DFT results

According to r2SCAN+SOC, tetragonal TaNbCu₂Si₄ (tantalum niobium copper silicide) in P4mm, No. 99 has a DOS near E_F (about ±0.2 eV) of 0.161 states/eV per atom.

At the PBEsol level, trigonal Al₄N₃P in P3m1, No. 156 (at 9 GPa) shows a DOS near E_F (about ±0.2 eV) of 0.108 states/eV per atom.

At the mBEEF level, Ca3Li2Zn2P4 in P-3m1 (remark: doubtful: it includes the strain energy of another functional's geometry) shows an E_form of -0.97 eV/atom.

According to r2SCAN+D3(BJ)-ATM, trigonal MgZn₅O₆ (magnesium zinc oxide) in P3̄m1, No. 164 (at 3 GPa) (remark: without LO-TO splitting) has a highest optical phonon frequency at Γ of 634 cm-1.

At the HSE06 level, monoclinic ZrRb₂Cl₂Br₄ in C2/m, No. 12 (+2% uniaxial strain along [010], other dimensions held) shows a theoretical E_g (direct) of 4.103 eV.

At the r2SCAN level, monoclinic PtSn₂S₃Se₃ in Cm, No. 8 (+2% biaxial strain in the (001) plane, other dimensions held) shows a theoretical E_g (direct) of 1.398 eV.

At the SevenNet-l3i5 (machine-learned potential) level, trigonal Sc₃HfAl₂C₂ (scandium hafnium aluminum carbide) in P3m1, No. 156 shows an E_form of -0.56 eV/atom.

At the PET-OMAD-S (machine-learned potential) level, anti-ThCr2Si2-type BiLa₂O₂ shows an average volume per atom of 23.4 Å^3/atom.

According to PBEsol, MgLa2HfO6 in R-3 has a lowest zone-center optical phonon frequency (negative if imaginary) of -59.50 cm-1, an average high-frequency dielectric constant of 4.791, a polarization-averaged long-wavelength refractive index of 2.189 and a birefringence (n_e − n_o) of -0.107.

At the r2SCAN level, rhombohedral ZnHg₃STe₃ in R3m, No. 160 (-1.2% biaxial strain in the (11-20) plane) shows a lowest zone-center optical phonon frequency (negative if imaginary) of 13.99 cm-1.

At the r2SCAN level, tetragonal HgTl₂SiSe₄ in I4̄2m, No. 121 (+1.5% biaxial strain in the (100) plane) shows an average volume per atom of 28.2 Å^3/atom.

According to vdW-DF2, monoclinic WO3 in P21/c has a theoretical E_g (direct) of 1.585 eV. When WO3 (P21/c) is measured, the smallest direct gap is 3.5 eV (direct optical gap, photoelectrochemical).

At the SG4 level, tetragonal Al₄Ba₂Si₃As in P4̄m2, No. 115 (remark: without LO-TO splitting) shows a highest optical phonon frequency at Γ of 343 cm-1.

According to LDA, orthorhombic BeZnS₂ (beryllium zinc sulfide) in Pmn2₁, No. 31 has an E_form of -1.03 eV/atom.

At the PBEsol level, Ba2SrPbTe3S in Pm shows a transverse wave speed c_T in a polycrystalline solid of 1.815 km s⁻¹ and a Θ_D (elastic) of 181.9 K.

At the PBEsol level, cubic Na₂CaZnF₆ (sodium calcium zinc fluoride) in Fm3̄m, No. 225 (remark: without LO-TO splitting) shows a highest optical phonon frequency at Γ of 541 cm-1.

According to PBEsol, rhombohedral intermetallic Sc₄PdNi₂Cu in R3̄m, No. 166 has an elastic tensor component C33 of 183.7 GPa, an elastic tensor component C44 of 46.02 GPa, a Poisson's ratio (Voigt–Reuss–Hill average) of 0.322, a longitudinal sound velocity v_l (polycrystalline) of 5.431 km s⁻¹, a transverse wave speed c_T in a polycrystalline solid of 2.784 km s⁻¹ and a Θ_D (elastic) of 367.5 K.

According to r2SCAN, Ruddlesden-Popper Zn₂K₃F₇ (remark: without LO-TO splitting) has a highest optical phonon frequency at Γ of 438 cm-1.

According to r2SCAN, tetragonal ordered Hg₀.₈Zn₀.₂S in I4̄m2, No. 119 has an E_form of -0.37 eV/atom.

At the r2SCAN level, triclinic intermetallic Mo₄Ag in P1̄, No. 2 shows a DOS near E_F (about ±0.4 eV) of 0.873 states/eV per atom.

At the OFR2 level, orthorhombic Ta₂SiC in Immm, No. 71 shows an E_form of -0.20 eV/atom.

At the LAK level, hexagonal hafnium(IV) telluride in P6₃mc, No. 186 (+1% biaxial strain in the (0001) plane) (remark: doubtful: so small a gap may close between the k-points) shows a theoretical energy gap of 0.03 eV.

At the SevenNet-0 (machine-learned potential) level, rhombohedral CaSc₂ZrO₆ (calcium scandium zirconium oxide) in R3̄, No. 148 shows an average volume per atom of 14.4 Å^3/atom.

At the MACE-MPA-0 (machine-learned potential) level, Nb2CoNi5 in C222 shows a VRH shear modulus G of 105.3 GPa, a polycrystalline Young's modulus (Hill) of 273.2 GPa, a highest Γ-point phonon frequency of the simulation cell of 244.6 cm-1, a mixing enthalpy with respect to I4/mmm NbCo₃ and I4/mmm NbNi₃ of -0.388 meV per atom, a Poisson's ratio (Voigt–Reuss–Hill average) of 0.297 and a longitudinal sound velocity v_l (polycrystalline) of 6.391 km s⁻¹.